| crystal | system | functional | remark | ⁷¹Ga QCC (C_Q) [MHz] | asymmetry parameter η of the electric field gradient tensor |
|---|---|---|---|---|---|
| amorphous InGaZnO4 | Ga atom (bonded to 4 O; to 5 O without the defect; 3.81 Å from the defect) at interstitial H (charge +1; as a hydroxyl; nearest metals Ga at 2.3 Å, Zn at 2.6 Å, In at 2.8 Å, In at 2.9 Å and In at 3.0 Å) | r²SCAN | such values missed their lab check; a learned potential made the glass; includes a lasting rearrangement of the glass | 25.8 | 0.85 |
| amorphous Ga-Zn-O with Ga:Zn = 2:1 | Ga atom (bonded to 5 O at 1.85 to 1.99 Å), defect-free, melt-quenched sample 2 | r²SCAN | such values missed their lab check; a learned potential made the glass | 18.6 | 0.56 |
| amorphous Ga2O3 | Ga atom (neighbours O at 1.77, 1.86 and 1.92 Å; H at 1.56 Å; nearest metal Ga at 2.94 Å; 1.56 Å from the defect) at an O vacancy holding two H (charge 0; as two H on metals; the missing O was bonded to 4 Ga; nearest metals Ga at 1.8 Å, Ga at 2.1 Å, Ga at 2.2 Å, Ga at 2.3 Å and Ga at 3.2 Å) | HSE06 on r2SCAN geometries | such values missed their lab check; a learned potential made the glass | -25.9 | 0.39 |